Ge2SeTe, two-dimensional structure, uniaxial strain of +3% parallel to the shortest primitive vector, no Poisson relaxation / HSE12s / calculated Eg (direct): 1.135 eV / hole conductivity effective mass (directional harmonic mean): 0.150 mₑ
chalcopyrite CdSnP2 (space group I-42d), +2% biaxial strain in the (100) plane / GLLB-SC / calculated Eg (direct): 0.907 eV; vs observed: unstrained CdSnP2 (I-42d): band gap = 1.23 eV (77 K, direct, A transition, photoluminescence)
PbFCl-type ZrOS / HSE / calculated Eg (direct): 1.552 eV
Ag2ZnGeS4 (space group I-42m) / HSE / calculated Eg (direct): 1.753 eV; vs observed: band gap = 2.5 eV (tetragonal)
Ca6HfS8 (space group Fm-3m), +3% uniaxial strain along [111] / HSE / calculated Eg (direct): 3.250 eV / hole conductivity effective mass (directional harmonic mean): 0.660 mₑ / elastic strain energy: 5.105 meV per atom / axial stress under uniaxial loading (tensile positive): 2.388 GPa
SnPt3S8 (space group C2/m, no. 12), -2.4% (100) biaxial strain / HSE / calculated Eg (direct): 2.062 eV
Zn3In2Se6 (space group R3, no. 146), uniaxial strain ∥ [11-20]: +2.25% / HSE12 / calculated Eg (direct): 2.184 eV
CsRb4CuSb2 (space group R-3m, no. 166), sheared by +2.25% between the [0001] and [1-100] axes / DD-r2SCANH / calculated Eg (direct): 2.069 eV